MgZn2Se2Te [Cm]
functional: DFT-r2SCAN
formation energy: -0.93 eV atom⁻¹

In2TeS4 [I4/m]
functional: PET-OMat-S (machine-learned potential)
formation energy: -0.38 eV atom⁻¹